freestanding anatase (I41/amd) TiO2 (100) slab with 8 cation layers, 2×1 cell, with 2 H2O taken up on each face per 72 Å² cell by r2SCAN+rVV10 (remark: not checked against measurements) → surface stress along the 7.55 Å cell edge (tensile positive) 1.82 N/m, surface stress perpendicular to the 7.55 Å cell edge (tensile positive) 1.23 N/m, abs. shear surface stress (along the 7.55 Å cell axis) 0.00 N/m